According to HSE06 hybrid DFT, an O vacancy near the interface of monoclinic ZrO2(001) on amorphous SiO2 (2.6 Å into monoclinic ZrO2 from interface 2, site bonded to 4 Zr) (remark: one site in one model; this method missed its lab check) has a vertical level above valence band of monoclinic ZrO2 (charge +2 to +1) of 5.04 eV, a relaxation energy after the vertical transition (charge +2 to +1) of 1.25 eV, a vertical level above valence band of monoclinic ZrO2 (charge +1 to +2) of 2.42 eV, a relaxation energy after the vertical transition (charge +1 to +2) of 1.37 eV and a mass-weighted displacement ΔQ between the charge states (+2/+1) of 3.7 amu^½ Å.